At the GFN1-xTB (tight binding) level, Al7P6Sb (R3m, No. 160) shows a volume of 21.9 Å³ per atom.

At the LDA level, CdMnTe2 (R3m, No. 160) (remark: not the ground state) shows a net moment of 1.25 μB per atom.